First-principles data

Crystal; Space group; Functional; Remark; Hole eff. mass (directional harmonic avg.) [m_0]
In4MgSb4S; R3m; DFT (r2SCAN); doubtful: the gap is so narrow that the bands may be inverted; 0.072